When trigonal AgBiMgCl6 (space group P-31c) is calculated with r2SCAN+rVV10, the shortest Mg–Cl bond length is 2.51 Å, the shortest Bi–Cl bond length is 2.72 Å and the shortest Ag–Cl bond length is 2.75 Å.
We ran r2SCAN+rVV10 shifted to the HSE06 gap on Cs3DyY2Se6 (space group C2/m) and found that its refractive index along c* at a wavelength of 589 nm is 2.35, its n (E ∥ a, λ = 589 nm) is 2.44 and its refractive index along the b axis at 589 nm is 2.44.
We ran r2SCAN on PdAsO4 (space group C2/c) and found that its magnetic moment per atom is 0.00 μB per atom.
We ran r2SCAN on tetragonal HfZr2Si2 (space group P4/mbm) and found that its average atomic basin volume of hafnium from Bader analysis is 18.2 Å³, its average atomic basin volume of zirconium from Bader analysis is 15.4 Å³ and its average atomic basin volume of silicon from Bader analysis is 21.7 Å³.